Calculated properties

Y2ScAlO6 (P-6m2), neutral Li interstitial, 30-atom cell, from the pure elements | SCAN (remark: doubtful: it includes the strain energy of another functional's geometry) | defect formation energy: 1.43 eV
Hf3S4Se2 (P3m1), neutral Se vacancy (site 1 of 2), 36-atom cell, from the pure elements | PBE+D3(BJ) | defect formation energy: 3.71 eV
ordered W0.5Mo0.5SSe (Cm), neutral S-on-W antisite defect (S_W), 36-atom cell, chemical potentials of the pure elements | PBE (remark: doubtful: it includes the strain energy of another functional's geometry) | defect formation energy: 6.28 eV
SrNi2As2 (I4/mmm), neutral As vacancy defect (Vac_As), 25-atom cell, chemical potentials of the pure elements | PET-OMAD-S (machine-learned potential) | defect formation energy: 2.10 eV
TiIrSi2 (P21/m), neutral Ir-on-Si antisite defect (Ir_Si) (6-fold site), 32-atom cell, chemical potentials of the pure elements | r²SCAN | defect formation energy: 0.15 eV
ordered SiAs0.5P0.5, neutral As vacancy defect (Vac_As) (site 3 of 3) in a sheet, 36-atom cell, chemical potentials of the pure elements | LDA (remark: doubtful: it includes the strain energy of another functional's geometry) | defect formation energy: 2.93 eV
NiAl (R-3m), neutral Ni-on-Al antisite defect (Ni_Al), biaxially strained by +1.6% in the (0001) plane ({111} in cubic notation), cell of 32 atoms, aluminum-rich conditions | MACE-MPA-0 (machine-learned potential) | defect formation energy: 1.17 eV
cubic BaZrO3, neutral Ba vacancy defect (Vac_Ba), 40-atom cell, chemical potentials of the pure elements | SevenNet-l3i5 (machine-learned potential) | defect formation energy: 7.50 eV